Calculated properties

TiCrSb [Pnma, no. 62] (on the lattice of ZrCrSb) was studied in HSE06 (remark: doubtful), where its largest spin moment on one atom equals 3.678 μB.

HfNbCS [P3m1] was studied in MACE-MPA-0 (machine-learned potential), where its transverse speed of sound in a polycrystal equals 3.437 km/s and its elastic Debye temperature equals 468.1 K.